DFT results

trigonal GeBiSb3Te7 (P3m1)
functional: GGA-PBE
remark: doubtful: the gap is so narrow that the bands may be inverted
hole mass (harmonic mean over directions): 0.035 m_e

tetragonal strontium titanium trioxide (SrTiO3) (I4/mcm), in the SrZrO3 lattice
functional: GGA-PBE
remark: doubtful
hole mass (harmonic mean over directions): 1.352 m_e

monoclinic Bi5Sb3Te12 (Pm)
functional: r²SCAN
remark: doubtful
hole mass (harmonic mean over directions): 0.443 m_e

monoclinic Rb4Si2GeCS2 (Cm), uniaxial [100] strain of +2.4%
functional: PBE+D3
remark: doubtful
hole mass (harmonic mean over directions): 2.421 m_e

monoclinic ZrGeSiO6 (P2)
functional: GGA-PBE
remark: doubtful
hole mass (harmonic mean over directions): 2.622 m_e

cubic sodium hexafluorobismuthate (NaBiF6) (Fm-3m), in the NaSbF6 lattice
functional: GGA-PBEsol
remark: doubtful
hole mass (harmonic mean over directions): 4.236 m_e

monoclinic Si2GeN4 (P2_1/m), +1.2% [100]/[010] shear strain
functional: r²SCAN
hole mass (harmonic mean over directions): 1.121 m_e
energy relative to the unstrained cell: 0.451 meV/atom
shear stress: 1.047 GPa

BIn2N3 (P3m1)
functional: GGA-PBEsol
hole mass (harmonic mean over directions): 0.150 m_e